{"formula": "HfNbCN", "sg": "R3m", "case": "-1% uniaxial strain along [0001]", "xc": "PBEsol", "density of states within about 0.2 eV of the Fermi level [states/eV per atom]": 0.325, "mean Fermi velocity [10⁵ m/s]": 6.854, "energy relative to the unstrained cell [meV/atom]": 1.340, "uniaxial stress, positive in tension [GPa]": -3.825}
{"formula": "BaAl₂SnO₆", "sg": "P4/mmm", "xc": "r2SCAN", "density of states within about 0.2 eV of the Fermi level [states/eV per atom]": 0.132}
{"formula": "HfZrSe₂Te₂", "case": "sheet", "xc": "MS2", "density of states within about 0.2 eV of the Fermi level [states/eV per atom]": 0.196}
{"formula": "ZrTiSe₄", "sg": "P3̄m1", "case": "using the ZrTiS₄ cell parameters", "xc": "LDA", "density of states within about 0.2 eV of the Fermi level [states/eV per atom]": 0.276}